Simulation summary

crystal  symmetry  case  theory  remark  result
cubic LaNiBi  F-43m  neutral Ni interstitial, calculated in a cell of 24 atoms  DSH  doubtful  calculated energy of the lowest unoccupied state relative to the highest occupied state 0.092 eV
LaYNi4Sn2  P-6m2  -  DFT (PBEsol)  -  density of states within about 0.4 eV of the Fermi energy 0.694 states/eV per atom
monoclinic RuFeP4  P2/m  (110) slab, 9.7 Å slab  HISS  doubtful: it includes the strain energy of another functional's geometry  surface energy γ 2.0 J/m2
monoclinic Sb6Se4Te5  C2/m  Se-site Br (3-fold site), sublattice concentration 1/12  rVV10  -  lattice constant a 20.21 Å; b-axis lattice constant 4.331 Å; unit cell dimension c 14.05 Å; average distance from the dopant site to its 3 nearest neighbors 3.169 Å; relative change in volume per atom 1.196 %
tetragonal BaRuIrGe2  I-4m2  (100) slab, 8.5 Å slab  vdW-DF2  -  E_vac − E_VBM 3.6 eV
Ti4CrN5  I4/mmm  -  HISS  not the ground state  net spin moment 0.2 μB/atom
orthorhombic Ba2Au2Sn  Immm  -  DFT (PBEsol)  without LO-TO splitting  highest phonon wavenumber at q = 0 (without LO–TO splitting) 108 cm⁻¹
tetragonal RbSrSb  P4/nmm  (100) slab, 14.0 Å slab  HSEsol  -  calculated bandgap 1.3 eV
trigonal In2Al2NP3  P3m1  (11-20) slab, 5.8 Å slab  DFT (r2SCAN)  -  E_vac − E_VBM 5.6 eV
Cd2GeSiP4  I-4  S substituting for P, 1 in 20  hybrid DFT (HSE06)  doubtful: it includes the strain energy of another functional's geometry  ΔE_sub 0.6 eV
cubic UNi5  F-43m  -  rVV10  -  average volume per atom 13 A^3/atom
Co2AsTe2  P63/mmc  sheet, 3 layers  rVV10  -  density of states within about 0.2 eV of the Fermi energy 0.565 states/eV per atom
orthorhombic Ba2Pb  Pnma  (001) slab, 10.6 Å slab  hybrid DFT (HSE06)  -  calculated bandgap 0.0 eV
triclinic La8Bi2Sb3AsTe2  P-1  -  DFT (r2SCAN)  -  formation energy -1.6 eV atom⁻¹
triclinic Mg5Pd4In4  P-1  neutral Pd on the In site, 26 atoms per supercell, pure elements as reference  MS-B86bl  doubtful: it includes the strain energy of another functional's geometry  ΔE_f -0.2 eV
La4Zn8In3Ga  Fmm2  -  SevenNet-0 (machine-learned potential)  -  average volume per atom 22 A^3/atom